First-principles data

According to r2SCAN+rVV10, the (21-1) surface of Na3InBi2 in P21/c has an ionisation energy of 3.39 eV.
At the r2SCAN+rVV10 level, ZrHf₂N₂ (011̄5) in R3̄m, rhombohedral shows a surface energy γ of 1.98 J m-2.
According to r2SCAN+rVV10, PdMgLa₂O₆ in P2₁/c, monoclinic has a bulk modulus of 158 GPa.
At the HSE06 level, MgCaS₂ in R3̄m, rhombohedral shows a calculated band-gap energy of 3.80 eV.
According to r²SCAN, CePd2Si2 in I4/mmm has an E_f of -0.94 eV/atom.
At the r²SCAN level, WScN₃ in C2/c, monoclinic shows an E_f of -1.14 eV/atom.
According to band alignment in G0W0 (on r2SCAN's bands), InRbO (311̄) in C2/m, monoclinic (remark: about 0.3 eV more on a face of like energy) has a quasiparticle ionisation energy (IE) from G_0W_0 of 3.65 eV and an E_vac − E_CBM (G_0W_0) of 1.78 eV.
According to r²SCAN, Y2ReC2 in Pnma has a specific surface energy of the easiest face in its most favourable termination of 1.48 J m-2.
According to HSEsol, In₈As₇PS₃₂ in I4̄, tetragonal has a mean atomic volume of 25.2 A^3/atom.
According to r²SCAN, TmScB₂O₆ in R3̄, rhombohedral has a bulk modulus of 169 GPa.
At the r²SCAN level, Fe₄Mn₄CaRa₇O₂₄ in R3m, rhombohedral shows an E_f of -2.21 eV/atom.
At the r²SCAN level, UBaO₄ in Pbcm, orthorhombic shows a crystal density of 7.49 g cm⁻³, a decomposition energy (negative if stable) of -70 meV/atom and a cohesive energy (E_coh) of 6.59 eV/atom. As measured, UBaO4 (Pbcm) has a density of 7.56 g/cm³ (orthorhombic, 298 K).
According to HSE06, CaZnF4 in I41/a has an E_f of -3.28 eV/atom.
At the r²SCAN level, Hf₁₁N₁₂ (001) in P1̄, triclinic (remark: on (001), O next to Hf, H to Hf and N) shows an E_a(H₂O* dissociation, r2SCAN) of 0.12 eV and a r2SCAN transition-state energy for H₂O dissociation of -0.595 eV.
At the r²SCAN level, In₃PtNa₃O₈ in C2/m, monoclinic shows a mean atomic volume of 12.9 A^3/atom.
According to r2SCAN, at 0 K, by one route, Zr3SiO8 in I-42m has a spontaneous polarization of 0 μC/cm2.